Simulation summary

WC run on CoCu₃ [#12], (010) slab, 4.9 Å thick film finished: electronic DOS in a window of about ±0.2 eV centered on the Fermi energy = 1.078 states/eV per atom, maximum site-projected spin moment = 1.857 μ_B